Simulation summary

near-interface titanium interstitial in SiO2/Si(001) model 2, 1.0 Å into the Si from interface 1, bonded to 3 O + 1 Si at charge +2, bonded to 3 O + 1 Si at charge -1 by HSE (remark: one site in one model; a metastable level) => (0/-1) charge transition level above the VBM of amorphous SiO2 4.50 eV, E_CBM(a-SiO2) − ε(0/-1) 2.97 eV
H atom in an interstitial position near the boundary between orthorhombic HfO2(100) and amorphous SiO2, site 4.0 Å deep in the orthorhombic HfO2 from interface 2, bound to 1 O (charge +1) or to 3 Hf (charge -2) by HSE (remark: one site in one model; a metastable level; the H stays a proton, with its electrons on the stack's own atoms; this method missed its lab check) => (0/-1) charge transition level above the VBM of amorphous SiO2 2.75 eV, E_CBM(a-SiO2) − ε(0/-1) 4.72 eV
interstitial C near the interface of SiO2 on 4H-SiC(11-20), 1.3 Å into the amorphous SiO2 from interface 2, bonded to 1 C + 1 H + 1 O + 1 Si at charge +2, bonded to 1 O + 2 Si at charge -2 by HSE (remark: one site in one model; a metastable level; the defect moves or rebonds away from this site; this method missed its lab check) => (+1/0) charge transition level above the VBM of amorphous SiO2 2.42 eV, E_CBM(a-SiO2) − ε(+1/0) 5.05 eV
near-interface Ge dangling bond with three Ge back-bonds at SiO2/Ge(001), 1.0 Å on the germanium side of interface no. 2 by HSE (remark: one site in one model; one charge is only metastable; this method failed its lab check on Si and SiC) => (0/-1) charge transition level above the VBM of amorphous SiO2 3.69 eV, E_CBM(a-SiO2) − ε(0/-1) 3.78 eV